First-principles data

We ran r2SCAN molecular dynamics on the recoil ejection of SiF from the surface of clean Si(100)-p(2×2) buckled-dimer surface after addition of 6.8 F atoms per nm² (one run with SiF recoiling as a unit at an initial 8.498 eV along the outward normal, bound to the surface by 3 Si–Si bonds, its Si starting 1.51 Å below the uppermost atom, 1.18 nm² supercell at 0 K) and found that its SiF restoring force (t = 102.99 fs) is 0.61 eV/Å and its SiF restoring force (t = 125.84 fs) is 0.41 eV/Å.